Computed values

Q: What does r2SCAN give for the Rh_Zr defect in monoclinic ZrO2 (total magnetic moment 1 μB for q = -2 and 0 μB for q = -3) (remark: one charge is never the lowest (negative U); the host also self-traps holes; from an extrapolated curve; such barriers missed their lab check, and real ones can be far lower)?
A: The classical hole-capture energy barrier from the crossing of the configuration-coordinate curves, initial charge -3 is 1.81 eV.

Q: What does r2SCAN-D4/SMD//B3LYP-D4 give for the aqueous cleavage of the Si-O bond of Si(OSi(OH)3)2(OH)-OSi(OH)3 (a cluster model of SiO2) by acid hydrolysis with H3O⁺ (3 further explicit waters, etchant at 1 mol/L, associative path) (remark: this method missed its lab check; probably too high, as the hydronium must stay beside the bond)?
A: The Gibbs energy of activation at 25 °C taken as the largest increase from the reactants or any preceding minimum is 91.4 kJ/mol and the lg(k/s⁻¹) per bond from Eyring theory at 25 °C and c(etchant) = 1 mol/L is -3.2.

Q: What does rev-vdW-DF2 give for BBr_ads → B_ads + Br_ads on the (110) surface of molybdenum?
A: The length of the breaking B-Br bond in the transition state is 2.24 Å, the abs(ν_imag) at the TS, rigid slab is 71 cm^-1, the net QTAIM charge on the adsorbate in the transition state is -0.89 e and the ZPE(TS) − ZPE(reactant state) is -0.01 eV.

Q: What does rev-vdW-DF2 give for the band of the Si-N stretch of NH2 bonded to Si (mixed with the motion of the slab's own bonds; one mode per cell) at the reacting site before the step N-H* + SiMe3Cl → N-SiMe2Cl* + CH4 on (0001)-oriented β-Si3N4 with 6.0 NH2 and 6.0 NH surface species per nm² (1.5 nm² supercell)?
A: The average bond length for the stretching mode is 1.741 Å.

Task: estimate the r2SCAN+rVV10 result for the reaction Ga-O + H2 → Ga-H + H-O of one molecule with one Ga-O bond in InGaZnO4 with an amorphous structure (at one 2.13 Å bond picked for a low transition state, with the attacked Ga bonded to 5 O, and the leaving O to 2 Zn, 1 In and 1 Ga at angles of 93°, 121° and 129° to the bond) (remark: not checked against measurements; a learned potential made the glass; the search is unsure in glasses with a metal).
Answer: pre-reaction complex (PRC) formation energy from the free gas molecule and the empty glass host 0.51 eV

Q: What does r2SCAN-D4//ωB97X-D3(BJ) give for gaseous TeH⁺ (triplet, cation of: tellurium monohydride) (remark: the singlet is spin-contaminated, so the true gap is probably about twice this)?
A: The E(singlet) − E(triplet) is 0.37 eV.

Q: What does RPBE//rev-vdW-DF2 give for Mo(N(CH3)2)N adsorbed on Mo/N-terminated β-Mo2N(001) (remark: the same calculation in rev-vdW-DF2 missed its lab check)?
A: The ΔEf [Mo(s), CH4(g), NH3(g), H2(g) reference] is 2.97 eV.

Q: What does HSE06 on r2SCAN geometries give for an In atom (bonded to 6 O; 3.89 Å from the defect) at interstitial H (charge -1; as a hydroxyl; nearest metals Zn at 2.5 Å, In at 2.8 Å, In at 2.8 Å, Ga at 3.0 Å and Ga at 3.1 Å) in non-crystalline In–Ga–Zn oxide with [In]:[Ga]:[Zn] = 4:1:1 (remark: such values missed their lab check, which had only other elements; a learned potential made the glass; it may ionize in a larger cell; metals trap two of the electrons, and in HSE06 such forms are almost never as stable as charge +1)?
A: The QCC C_Q for In-115 is 174 MHz.

Q: What does PBE0-D3(BJ)//ωB97X-D3(BJ) give for the gas-phase ion-pair formation e⁻ + Pt(acac) → Pt⁺ + acac⁻ + e⁻ (acac: acetylacetonato) (remark: not checked against measurements; includes a large, rough spin-orbit shift)?
A: The thermodynamic threshold energy at 0 K is 9.15 eV.

Q: What does r2SCAN give for Fd-3m Si_(1−x)Te_x with x = 1.56% (7.7×10²⁰ substitutional Te atoms per cm³) (neutral dopants in a periodic supercell, undoped r2SCAN lattice parameters) (remark: the same calculation in HSE06 missed its lab check)?
A: The relative change in optical effective mass due to spin-orbit coupling for the undoped host with rigid bands at the same electron density is 0.0 %.

Task: estimate the r2SCAN on r2SCAN+rVV10 geometries result for a surface Si atom (bonded to 2 Si and 4 Ti, and to 2 Si of the adsorbate; 0.1 Å above the adsorbate-free surface's top heavy atom) beside intact adsorbed Si2H6 on bare C54-TiSi2(001) (coverage 0.64 per nm²) (remark: the thin slab distorts; the surface is metastable, as it has a lower form; partly dissociated, with a bond stretched by over 18%; at best metastable, as a reacted form is lower).
Answer: ground-state Bader charge of Si -0.26 e and Bader atomic charge q(Si) in the core-hole final state, hole charge counted -1.19 e

Q: What does harmonic transition-state theory on optB88-vdW//rev-vdW-DF2 give for the reaction Ti(CH3)(Cp)* → Ti(CH3)* + (Cp)* on N/Ti-terminated TiN(100) (remark: the same calculation in rev-vdW-DF2 missed its lab check on barriers; only an estimate, as no saddle converged)?
A: The 200 °C forward rate constant, log10(k/s⁻¹) is -12.0, the 300 °C forward rate constant, log10(k/s⁻¹) is -7.5, the 400 °C forward rate constant, log10(k/s⁻¹) is -4.4 and the log10 of the reverse reaction rate per site in s⁻¹ at unit coverages and 300 °C is 7.8.

Q: What does r2SCAN give for the polar Pca2₁ phase of Hf0.5Zr0.5O2 with 3.12 cat.% Ta and N on 1.56% of anion sites (zero stress, single Zr16Hf15TaO63N SQS, single domain, axis 1 ∥ long axis, axis 3 ∥ P (fluorite reference)) (remark: not checked against measurements)?
A: The elastic stiffness C44 is 91 GPa, the elastic stiffness C55 is 88 GPa and the elastic stiffness C66 is 128 GPa.

Task: estimate the PBE0-D3(BJ)//ωB97X-D3(BJ) result for the gas-phase dissociative electron attachment e⁻ + Si(OH)(OtBu) → Si(OtBu)⁻ + OH (remark: not checked against measurements).
Answer: thermodynamic threshold energy at 0 K 4.60 eV

Task: estimate the ωB97X-D3(BJ) result for gaseous WClBr4⁺ (singlet, cation of: tetrabromochlorotungsten).
Answer: d(W–Cl) 2.241 Å, minimum center–ligand bond length r(W–Br) 2.341 Å, largest W–Br separation between centre and ligand 2.374 Å, smallest Br–W–Br bond angle 90 °, maximum Br-W-Br angle 120 ° and smallest bromine–tungsten–chlorine angle 89 °

Task: estimate the LDA on r2SCAN+rVV10 geometries result for (001)-oriented polar orthorhombic Hf0.5Zr0.5O2 (space group Pca2_1) between short-circuited (110)-oriented tungsten electrodes (8 cation planes thick, ordered alloy, bcc W strained to fit the film, abrupt single-domain model, polarization counted from cubic fluorite, with 1/2 O removed for each outermost cation at its top interface, at the bottom electrode) (remark: the same calculation in r2SCAN+rVV10 missed its lab check; includes any change in the interface's bonding).
Answer: switching-induced shift of the electron injection barrier (P away from minus toward the electrode) -0.34 eV

Task: estimate the r2SCAN+rVV10 result for In-substituted m-phase ZrO2 (P21/c) with an In cation fraction of 12.5% and a compensating O-vacancy fraction of 3.12% (relaxed lattice parameters and positions (zero stress), one Zr28In4O62 SQS, no configurational averaging) (remark: not checked against measurements).
Answer: average high-frequency dielectric constant ε∞ 4.74

Q: What does rev-vdW-DF2//r2SCAN+rVV10 give for the reaction O-H* + Ru(cymene)(chd) → O-Ru(chd)(cymene·H)* (Ru(cymene)(chd) = (1,3-cyclohexadiene)(p-cymene)ruthenium) at a full inhibitor layer of acetic acid (bound by AcOH + OH* → C2H3O2* + H2O; 3.4 per nm²) on amorphous SiO2 film surface with an areal OH density of 4.1/nm² (1.45 nm² surface unit cell) (remark: not checked against measurements; one patch of a glass that a learned potential made; the slab has a lower form)?
A: The reaction energy to the adsorbed products, relative to the separated reactants is 1.35 eV.

Q: What does r2SCAN+rVV10 give for wz-GaN with a cation-site In concentration of 33.3% ((0001) thin film, in-plane biaxial strain -2%, one Ga32In16N48 quasirandom supercell, homogeneous ferroelectric switching along the path through the planar h-BN-like configuration) (remark: this method missed its lab check; real films switch at far lower fields)?
A: The intrinsic coercive field from max. dE/dP along the path, forward switching is 49.4 MV/cm and the intrinsic coercive field from max. dE/dP along the path, backward switching is 50.2 MV/cm.

Task: estimate the HSE06 result for the Ta_i defect in GaAl7N8 [No. 8] (alloy with an ordered atomic arrangement) (remark: a lower state may be missing; this method missed its lab check).
Answer: most positive stable charge 5 e and minimum stable charge q_min -1 e

Task: estimate the PBEsol result for Fe-substituted m-phase HfO2 (P21/c) with a Fe cation fraction of 18.8% and a compensating O-vacancy fraction of 4.69% (relaxed lattice parameters and positions (zero stress), one Hf26Fe6O61 SQS, no configurational averaging) (remark: the gap is narrow, which makes responses unsure; an electronic state is unsure).
Answer: one third of the trace of the static dielectric tensor at fixed strain 19.4, lowest principal low-frequency permittivity at constant strain, electronic plus ionic 16.6, middle eigenvalue of the static dielectric tensor at fixed strain 20.4 and largest principal static dielectric constant at fixed strain 21.1

Q: What does r2SCAN+rVV10 give for Ta(NMe2)5 adsorbed on Si(110), with one H on each top Si atom (coverage 0.80 × 10¹⁴ cm⁻², molecular state)?
A: The minimum nonbonded H(ads)···H(surf) distance is 2.31 Å and the largest adsorption-induced change in Ta-N bond length is 0.016 Å.

Q: What does r2SCAN+rVV10 give for an isolated slab with 8 metal-atom layers built from bulk P21/c HfO2 in the (011) orientation (both in-plane lattice parameters strained by +1.5%, bare faces) (remark: not checked against measurements)?
A: The average nearest-neighbour bond length in cation plane 1 counted inwards from the surface (mean of upper and lower faces) is 2.062 Å, the average nearest-neighbour bond length in cation plane 2 counted inwards from the surface (mean of upper and lower faces) is 2.123 Å, the average nearest-neighbour bond length in cation plane 3 counted inwards from the surface (mean of upper and lower faces) is 2.126 Å and the average nearest-neighbour bond length in cation plane 4 counted inwards from the surface (mean of upper and lower faces) is 2.133 Å.

Task: estimate the ωB97M-V//ωB97X-D3(BJ) result for gaseous TeOBr (name: bromooxotellurium) (remark: not checked against measurements; a ground state's spin is unsure).
Answer: electron affinity (adiabatic) 2.29 eV and vertical detachment energy (VDE) of the anion 2.40 eV

Task: estimate the r2SCAN result for an O atom (bonded to 1 Ga and 3 Zn at 1.86 to 2.11 Å) in gallium zinc oxide (amorphous, 1 Ga per 1 Zn) (pristine, quenched model 2) (remark: such values missed their lab check; a learned potential made the glass).
Answer: ¹⁷O quadrupole coupling C_Q (eQV_zz/h) 2.89 MHz and asymmetry parameter η of the electric field gradient tensor 0.72

Task: estimate the r2SCAN on r2SCAN+rVV10 geometries result for reacted PH3 (split into PH2 (on Si) and H (on Si)) on clean NiSi(010) slab (Miller indices referred to the Pnma cell with b shortest) (coverage = 0.89/nm2) (remark: the thin slab distorts; the surface is metastable, as it has a lower form; other products may be lower).
Answer: work function (WF) of the surface with the adsorbed species 4.36 eV

Task: estimate the CCSD(T)//PBE0-D3(BJ) result for the gas-phase reaction IrF3 → IrF2 + F (remark: not checked against measurements; the program warned about an electronic state).
Answer: molar reaction enthalpy at 298 K 291.5 kJ/mol

Task: estimate the r2SCAN result for an O atom (bonded to 2 Ga and 1 Zn; 2.22 Å from the defect) at an O vacancy (charge +2; the missing O was bonded to 2 Ga and 1 Zn; nearest metals Ga at 2.1 Å, Zn at 2.4 Å, Zn at 3.1 Å, Ga at 3.2 Å and Zn at 3.5 Å) in non-crystalline In–Ga–Zn oxide with [In]:[Ga]:[Zn] = 1:1:2 (remark: such values missed their lab check; a learned potential made the glass).
Answer: ¹⁷O quadrupole coupling C_Q (eQV_zz/h) 5.19 MHz and asymmetry parameter η of the electric field gradient tensor 0.86

Task: estimate the transition-state theory on r2SCAN+rVV10 result for the reaction Si-F + HCl → Si-Cl + HF of one molecule with one Si-F bond in fluorosilicate glass (SiOF) with 7% F (modelled as Si36F8O68) (at one 1.57 Å bond picked as typical, with the attacked Si bonded to 1 F and 3 O, and the leaving F to 1 Si) (remark: not checked against measurements; the glass is a bond-switching model; may be several orders of magnitude too high; no tunnelling or back reaction).
Answer: log10 of the rate constant in s⁻¹ from the pre-reaction complex at 25 °C -20.9 and reaction rate per bond at 25 °C in equilibrium with a gas reservoir at 1 bar (log10 of the value in s⁻¹) -21.0

Task: estimate the rev-vdW-DF2//r2SCAN+rVV10 result for a substrate-free MoS2 monolayer with sulfur vacancies on 1/16 of its top-face S sites and adsorbed ZrCl4 (coverage 0.72 × 10¹⁴ cm⁻², molecular state) (remark: not checked against measurements).
Answer: ΔE_ads (negative means binding) -0.49 eV

Q: What does r2SCAN give for AlAs [No. 216] (fully relaxed (111)[11-2] shear deformation)?
A: The d(Al–As) of the most stretched bond at shear strain γ = 38.5% is 2.532 Å, the d(Al–As) of the most stretched bond at shear strain γ = 42% is 2.540 Å, the d(Al–As) of the most stretched bond at shear strain γ = 45.5% is 2.549 Å and the d(Al–As) of the most stretched bond at shear strain γ = 49% is 2.558 Å.

Task: estimate the scalar-relativistic MP2 result for an isolated system of one neutral molybdenum atom and one neutral indium atom (pair energy minus the sum of the isolated-atom energies, lowest state found) (remark: not checked against measurements; less sure, as one determinant describes the pair poorly).
Answer: two-body interaction energy at 1.6 Å separation 20.55 eV